DFT results

Formula	Space group	Functional	V/N [Å3/atom]
WAs	Cmcm, #63	LDA	15.5